Calculated properties

[r2SCAN with independent particles and HSE06's gap, at long wavelengths] YSF (P63/mmc): static birefringence Δn (IPA) = 0.074, independent-particle refractive index in the long-wavelength limit = 2.08
[r2SCAN+rVV10 with independent particles and HSE06's gap, at long wavelengths] HgIn2S2 (P-3m1, trigonal): static birefringence Δn (IPA) = 0.197, independent-particle refractive index in the long-wavelength limit = 2.74
[r2SCAN with independent particles and HSE06's gap, at long wavelengths] Hg3Ge3Si5O17 (P1): static birefringence Δn (IPA) = 0.359, independent-particle refractive index in the long-wavelength limit = 1.87
[r2SCAN+rVV10 with independent particles and HSE06's gap, at long wavelengths] SrTiCl6 (P-1, triclinic): static birefringence Δn (IPA) = 0.051, independent-particle refractive index in the long-wavelength limit = 1.92
[r2SCAN with independent particles and HSE06's gap, at long wavelengths] tetragonal Sr2ZnMoO6: static birefringence Δn (IPA) = 0.003, independent-particle refractive index in the long-wavelength limit = 2.21
[r2SCAN with independent particles and r2SCAN's gap, at long wavelengths] zinc-blende GaP (F-43m): static birefringence Δn (IPA) = 0.000, independent-particle refractive index in the long-wavelength limit = 3.09; vs experimental value: refractive index 3.31
[r2SCAN with independent particles and HSE06's gap, at long wavelengths] HgZn3Ge2S8 (C2): static birefringence Δn (IPA) = 0.032, independent-particle refractive index in the long-wavelength limit = 2.37
[r2SCAN+rVV10 with independent particles and HSE06's gap, at long wavelengths] Mg4SbBr5 (C2/m): static birefringence Δn (IPA) = 0.141, independent-particle refractive index in the long-wavelength limit = 2.17
[r2SCAN+rVV10 with independent particles and HSE06's gap, at long wavelengths] Nb3Se5Br7 (P21/m): static birefringence Δn (IPA) = 0.188, independent-particle refractive index in the long-wavelength limit = 2.56
[r2SCAN with independent particles and HSE06's gap, at long wavelengths] Si2As6O7 (R-3, rhombohedral): static birefringence Δn (IPA) = 0.302, independent-particle refractive index in the long-wavelength limit = 1.99
[r2SCAN+rVV10 with independent particles and HSE06's gap, at long wavelengths] Rb2Hg3Sn2F12 (C2/m, monoclinic): static birefringence Δn (IPA) = 0.368, independent-particle refractive index in the long-wavelength limit = 1.76
[r2SCAN with independent particles and HSE06's gap, at long wavelengths] LiMoO2(AsO4) (Pna2_1, orthorhombic): static birefringence Δn (IPA) = 0.120, independent-particle refractive index in the long-wavelength limit = 1.87
[r2SCAN+rVV10 with independent particles and HSE06's gap, at long wavelengths] Ca2VN3 (C2/c): static birefringence Δn (IPA) = 0.076, independent-particle refractive index in the long-wavelength limit = 2.52
[r2SCAN with independent particles and G0W0's gap, at long wavelengths] YP5 (P2_1/m, monoclinic): static birefringence Δn (IPA) = 0.153, independent-particle refractive index in the long-wavelength limit = 3.28
[r2SCAN with independent particles and HSE06's gap, at long wavelengths] BaHfN2 (P4/nmm, tetragonal): static birefringence Δn (IPA) = 0.113, independent-particle refractive index in the long-wavelength limit = 2.49
[r2SCAN with independent particles and G0W0's gap, at long wavelengths] LiTaMoO6 (Pbcn, orthorhombic): static birefringence Δn (IPA) = 0.194, independent-particle refractive index in the long-wavelength limit = 2.23
[r2SCAN with independent particles and G0W0's gap, at long wavelengths] Ba2TiSnO6 (R-3m, rhombohedral): static birefringence Δn (IPA) = 0.006, independent-particle refractive index in the long-wavelength limit = 2.09
[r2SCAN+rVV10 with independent particles and HSE06's gap, at long wavelengths] Rb2RhCl4F (P4/mmm, tetragonal): static birefringence Δn (IPA) = 0.165, independent-particle refractive index in the long-wavelength limit = 1.74
[r2SCAN+rVV10 with independent particles and HSE06's gap, at long wavelengths] NaCaTaS4 (Pnma): static birefringence Δn (IPA) = 0.078, independent-particle refractive index in the long-wavelength limit = 2.17
[r2SCAN with independent particles and r2SCAN's gap, at long wavelengths] Ba2Zn3As2O2 (I4/mmm, tetragonal): static birefringence Δn (IPA) = 0.002, independent-particle refractive index in the long-wavelength limit = 3.01
[r2SCAN+rVV10 with independent particles and HSE06's gap, at long wavelengths] InTe (P6_3/mmc, hexagonal): static birefringence Δn (IPA) = 0.149, independent-particle refractive index in the long-wavelength limit = 3.03
[r2SCAN with independent particles and HSE06's gap, at long wavelengths] double perovskite Ba2CaMoO6: static birefringence Δn (IPA) = 0.000, independent-particle refractive index in the long-wavelength limit = 2.14
[r2SCAN with independent particles and HSE06's gap, at long wavelengths] Ba3Ti2O7 (I4/mmm, tetragonal): static birefringence Δn (IPA) = 0.041, independent-particle refractive index in the long-wavelength limit = 2.18
[r2SCAN with independent particles and r2SCAN's gap, at long wavelengths] Na2CoH5 (P4/mmm): static birefringence Δn (IPA) = 0.029, independent-particle refractive index in the long-wavelength limit = 1.92
[r2SCAN with independent particles and r2SCAN's gap, at long wavelengths] Cs3In5Ga4 (I-4m2): static birefringence Δn (IPA) = 0.493, independent-particle refractive index in the long-wavelength limit = 5.15
[r2SCAN+rVV10 with independent particles and HSE06's gap, at long wavelengths] Hg3As2O2F8 (P-1, triclinic): static birefringence Δn (IPA) = 3.028, independent-particle refractive index in the long-wavelength limit = 3.15
[r2SCAN+rVV10 with independent particles and r2SCAN+rVV10's gap, at long wavelengths] demicheleite-(Cl) (BiSCl) (Pnma): static birefringence Δn (IPA) = 0.310, independent-particle refractive index in the long-wavelength limit = 2.85
[r2SCAN+rVV10 with independent particles and HSE06's gap, at long wavelengths] GaAl2AsSe3 (Cm, monoclinic): static birefringence Δn (IPA) = 0.025, independent-particle refractive index in the long-wavelength limit = 2.57
[r2SCAN+rVV10 with independent particles and HSE06's gap, at long wavelengths] 2H-SnS2 (P-3m1): static birefringence Δn (IPA) = 0.122, independent-particle refractive index in the long-wavelength limit = 2.64; vs experimental value: size of the birefringence 0.69 (CdI2 type, single crystal, at 690 nm), refractive index 2.85 (at 589 nm, middle principal value)
[r2SCAN with independent particles and HSE06's gap, at long wavelengths] Ba2HfTiO6 (Fm-3m, cubic): static birefringence Δn (IPA) = 0.000, independent-particle refractive index in the long-wavelength limit = 2.14
[r2SCAN with independent particles and HSE06's gap, at long wavelengths] AgNbMoO6 (P-1, triclinic): static birefringence Δn (IPA) = 0.300, independent-particle refractive index in the long-wavelength limit = 2.27
[r2SCAN with independent particles and HSE06's gap, at long wavelengths] Ba4BeO3Te2 (P63/mmc): static birefringence Δn (IPA) = 0.007, independent-particle refractive index in the long-wavelength limit = 2.11